ZrPtZn (space group Cmcm) was studied in r2SCAN meta-GGA, where its avg. Bader charge (Zr) equals 1.77 e, its avg. Bader charge (Pt) equals -1.82 e and its avg. Bader charge (Zn) equals 0.05 e. FeNb₄Se₈ (space group P6₃/mmc, hexagonal) was studied in r2SCAN meta-GGA, where its avg. Bader charge (Fe) equals 0.98 e, its avg. Bader charge (Nb) equals 1.43 e and its avg. Bader charge (Se) equals -0.84 e. Within r2SCAN meta-GGA, Sr₂IrCuN (space group P4/mmm, tetragonal) is found to have an avg. Bader charge (Sr) of 1.36 e, an avg. Bader charge (Ir) of -0.44 e, an avg. Bader charge (Cu) of -0.94 e and an avg. Bader charge (N) of -1.34 e. Within r2SCAN+U, FrMn(HSO₄)(SO₄)·2H₂O (space group P1, triclinic) is found to have an avg. Bader charge (Fr) of 0.94 e, an avg. Bader charge (Mn) of 1.64 e, an avg. Bader charge (H) of 0.64 e, an avg. Bader charge (S) of 4.07 e and an avg. Bader charge (O) of -1.39 e. Within r2SCAN+rVV10, Rb₂MnCr₂Se₆ (space group C2/m, monoclinic) is found to have an avg. Bader charge (Rb) of 0.80 e, an avg. Bader charge (Mn) of 1.20 e, an avg. Bader charge (Cr) of 1.28 e and an avg. Bader charge (Se) of -0.89 e. Within r2SCAN+U, CaCrAs₂O₇ (space group P2₁/c, monoclinic) is found to have an avg. Bader charge (Ca) of 1.68 e, an avg. Bader charge (Cr) of 1.53 e, an avg. Bader charge (As) of 2.84 e and an avg. Bader charge (O) of -1.27 e. Within r2SCAN meta-GGA, Ti₅V₇ (space group P3̄m1, trigonal) is found to have an avg. Bader charge (Ti) of 0.89 e and an avg. Bader charge (V) of -0.64 e. Pd₈SnGe₂ (space group Immm, orthorhombic) was studied in r2SCAN meta-GGA, where its avg. Bader charge (Pd) equals -0.23 e, its avg. Bader charge (Sn) equals 0.87 e and its avg. Bader charge (Ge) equals 0.47 e. Within r2SCAN+U, orthorhombic Cr₂Mo₃O₁₂ is found to have an avg. Bader charge (Cr) of 2.01 e, an avg. Bader charge (Mo) of 2.81 e and an avg. Bader charge (O) of -1.04 e. Within r2SCAN+rVV10, CsAgUSe3 (space group Cmcm) is found to have an avg. Bader charge (Cs) of 0.80 e, an avg. Bader charge (Ag) of 0.17 e, an avg. Bader charge (U) of 1.97 e and an avg. Bader charge (Se) of -0.98 e. ZnFe(O₂)F₅ (space group Imma, orthorhombic) was studied in r2SCAN+U, where its avg. Bader charge (Zn) equals 1.54 e, its avg. Bader charge (Fe) equals 2.17 e, its avg. Bader charge (O) equals 0.00 e and its avg. Bader charge (F) equals -0.74 e. Within r2SCAN+rVV10, CsRbK₂OI₂ (space group I4mm, tetragonal) is found to have an avg. Bader charge (Cs) of 0.76 e, an avg. Bader charge (Rb) of 0.80 e, an avg. Bader charge (K) of 0.79 e, an avg. Bader charge (O) of -1.50 e and an avg. Bader charge (I) of -0.82 e. Si(SO₄)₂ (space group C2/m, monoclinic) was studied in r2SCAN+rVV10, where its avg. Bader charge (Si) equals 3.34 e, its avg. Bader charge (S) equals 4.00 e and its avg. Bader charge (O) equals -1.42 e. Within r2SCAN+U, Zn₃Fe₄Mo₆O₂₄ (space group P1̄, triclinic) is found to have an avg. Bader charge (Zn) of 1.42 e, an avg. Bader charge (Fe) of 1.56 e, an avg. Bader charge (Mo) of 2.69 e and an avg. Bader charge (O) of -1.11 e. PbU₂Se₅ (space group P2₁/c, monoclinic) was studied in r2SCAN+rVV10, where its avg. Bader charge (Pb) equals 1.03 e, its avg. Bader charge (U) equals 1.98 e and its avg. Bader charge (Se) equals -1.00 e. Within r2SCAN+rVV10, Ba₆AsTe₂At₃ (space group C2/m, monoclinic) is found to have an avg. Bader charge (Ba) of 1.28 e, an avg. Bader charge (As) of -1.98 e, an avg. Bader charge (Te) of -1.52 e and an avg. Bader charge (At) of -0.88 e. Within r2SCAN+rVV10, Rb₃PbCl₅ (space group Pnma, orthorhombic) is found to have an avg. Bader charge (Rb) of 0.86 e, an avg. Bader charge (Pb) of 1.31 e and an avg. Bader charge (Cl) of -0.77 e. Pd₅Zn₂In (space group I4/mmm, tetragonal) was studied in r2SCAN meta-GGA, where its avg. Bader charge (Pd) equals -0.36 e, its avg. Bader charge (Zn) equals 0.49 e and its avg. Bader charge (In) equals 0.81 e. Within r2SCAN meta-GGA, KAg3Cd(CN)6 (space group P312) is found to have an avg. Bader charge (K) of 0.89 e, an avg. Bader charge (Ag) of 0.47 e, an avg. Bader charge (Cd) of 1.42 e, an avg. Bader charge (C) of 0.85 e and an avg. Bader charge (N) of -1.47 e. Y₂RuIn (space group P4/mmm, tetragonal) was studied in r2SCAN meta-GGA, where its avg. Bader charge (Y) equals 1.51 e, its avg. Bader charge (Ru) equals -1.92 e and its avg. Bader charge (In) equals -1.09 e. Within r2SCAN meta-GGA, epsilon-HfH₂ is found to have an avg. Bader charge (Hf) of 1.60 e and an avg. Bader charge (H) of -0.80 e. Within r2SCAN meta-GGA, Hf₄CuGaC₂ (space group P6̄m2, hexagonal) is found to have an avg. Bader charge (Hf) of 1.69 e, an avg. Bader charge (Cu) of -1.23 e, an avg. Bader charge (Ga) of -1.10 e and an avg. Bader charge (C) of -2.21 e. La₅Si₂Sb₂ (space group Cmce, orthorhombic) was studied in r2SCAN+rVV10, where its avg. Bader charge (La) equals 1.31 e, its avg. Bader charge (Si) equals -1.63 e and its avg. Bader charge (Sb) equals -1.66 e. Within r2SCAN+rVV10, K₂NpTe₃ (space group C2/m, monoclinic) is found to have an avg. Bader charge (K) of 0.79 e, an avg. Bader charge (Np) of 1.74 e and an avg. Bader charge (Te) of -1.11 e. Within r2SCAN meta-GGA, NaMn(SeO4)2 (space group C2/m) is found to have an avg. Bader charge (Na) of 0.91 e, an avg. Bader charge (Mn) of 1.93 e, an avg. Bader charge (Se) of 2.99 e and an avg. Bader charge (O) of -1.10 e. Ti₃Fe₂Be (space group P4/mmm, tetragonal) was studied in r2SCAN meta-GGA, where its avg. Bader charge (Ti) equals 1.22 e, its avg. Bader charge (Fe) equals -1.45 e and its avg. Bader charge (Be) equals -0.75 e. SnNS (space group P2₁/c, monoclinic) was studied in r2SCAN+rVV10, where its avg. Bader charge (Sn) equals 1.07 e, its avg. Bader charge (N) equals -0.03 e and its avg. Bader charge (S) equals -1.04 e. HfMnAl2 (space group Cmcm) was studied in r2SCAN meta-GGA, where its avg. Bader charge (Hf) equals 1.31 e, its avg. Bader charge (Mn) equals -1.71 e and its avg. Bader charge (Al) equals 0.20 e. Hf₄NiP (space group P4/mcc, tetragonal) was studied in r2SCAN meta-GGA, where its avg. Bader charge (Hf) equals 0.81 e, its avg. Bader charge (Ni) equals -1.63 e and its avg. Bader charge (P) equals -1.63 e. Within r2SCAN meta-GGA, Hf₂CuAl₃ (space group P6₃/mmc, hexagonal) is found to have an avg. Bader charge (Hf) of 0.96 e, an avg. Bader charge (Cu) of -1.71 e and an avg. Bader charge (Al) of -0.07 e. LaNi₈P₅ (space group Pmmn, orthorhombic) was studied in r2SCAN meta-GGA, where its avg. Bader charge (La) equals 1.54 e, its avg. Bader charge (Ni) equals 0.15 e and its avg. Bader charge (P) equals -0.56 e. C₁₀H₂₂O₂ (space group P2₁/c, monoclinic) was studied in r2SCAN+rVV10, where its avg. Bader charge (C) equals 0.12 e, its avg. Bader charge (H) equals 0.05 e and its avg. Bader charge (O) equals -1.20 e.